When LiAl3V2S8 (space group Imm2) is calculated with HSE06, the computed least direct gap is 1.60 eV.